First-principles data

Task: estimate the r2SCAN result for epsilon1-copper germanide (biaxial ε∥ = +3%, (010) plane).
Answer: average DOS within approximately ±0.2 eV of the Fermi level 0.270 states/eV per atom and half-trace of the in-plane stress tensor (compression negative) 5.524 GPa

Q: What does HSE06 give for Mn2ZnGaGe2 (Cmcm)?
A: The average DOS within approximately ±0.4 eV of the Fermi level is 0.254 states/eV per atom, the spin polarization ratio near the Fermi energy is -3.16 % and the maximum site-projected spin moment is 4.220 μB.